Computed values

According to LAK on r2SCAN geometries, rutile GeO2 (P42/mnm) with Sn on 2.08% of the Ge sites (7.5×10²⁰ cm⁻³) (periodic array of neutral dopants, at the undoped r2SCAN lattice, no spin-orbit coupling) (remark: not checked against measurements) has a number of free carriers per dopant in the host's bands of 0.00. According to r²SCAN, In-site-doped InGaZnO4 (R3m, La/(La + In) = 6.25 at.%, N_La = 7.7×10²⁰ cm⁻³) (host crystal with unmixed Ga and Zn layers at its undoped r2SCAN lattice constants, regularly spaced neutral dopants, without spin-orbit effects) (remark: not checked against measurements) has a number of free carriers per dopant in the host's bands of 0.00. At the LAK on r2SCAN geometries level, C-doped GaSb (F-43m, 2.7×10²⁰ cm⁻³, 1.56% of Ga sites substituted) (neutral dopant repeated periodically, cell clamped at the dopant-free r2SCAN+rVV10 lattice, SO coupling ignored) (remark: not checked against measurements; one dopant per cell can't show mixed charge states) shows a number of free carriers per dopant in the host's bands of 0.00. According to r2SCAN on r2SCAN+rVV10 geometries, 2H-MoSe2 (space group P63/mmc) with W replacing 4.17% of the Mo atoms (6.7×10²⁰ cm⁻³) (layered bulk, neutral dopants in a periodic supercell, undoped r2SCAN+rVV10 lattice parameters, without SOC) (remark: not checked against measurements) has a number of free carriers per dopant in the host's bands of 0.00.